Simulation summary

[r²SCAN with a full core hole] low-density amorphous InGaZnO4 (4.75 g/cm³), O atom (neighbours Ga at 1.79 Å (which has 4 O), Zn at 1.90 Å (4 O), Zn at 1.92 Å (4 O)), melt-quench model no. 4, without defects, 1 eV smearing, energy calibration from the experimental ZnO peak position (remark: not checked against measurements; a learned potential made the glass): O K-edge absorption intensity at the top of peak 1 of 3 (as a cross section) = 0.90 Mb, cross section at the 2nd of 3 maxima in the O K-edge NEXAFS = 0.94 Mb, O K-edge absorption cross section at the 3rd of 3 peaks = 0.69 Mb
[r²SCAN+rVV10//rev-vdW-DF2] c-C5H6 adsorbate on the (0001) facet of Ru (remark: the same calculation in rev-vdW-DF2 missed its lab check): adsorption energy E_ads (negative = bound) = -2.73 eV, reaction energy of formation from gaseous CH4 and gaseous H2 = 4.03 eV
[CCSD(T)//PBE0-D3(BJ)] gas-phase reaction SeCl2 + H2O → SeCl(OH) + HCl (remark: not checked against measurements; the barrier from the reactants' complex may be much higher): H_TS − ΣH(separated reactants) at 298 K, one step = 92.2 kJ mol⁻¹
[r²SCAN+rVV10] unsupported (101) nanosheet comprising 8 cationic layers of orthorhombic Pca21-HfO2, c as the polar axis, uptake of 4 H2O per surface in a 36 Å² cell (remark: not checked against measurements; it may have no barrier to the lower form; some molecules are loosely bound and turn easily; sensitive to the arrangement of H; only metastable; the k-mesh can miss a band edge): ionization energy at the positive polar face = 4.61 eV, ionization energy of the negative polar surface = 6.86 eV, electron affinity E_vac − E_C on the side with positive bound polarization charge = 1.26 eV, χ (P⁻ surface) = 3.50 eV, computed electronic band gap (counting any surface states) = 3.4 eV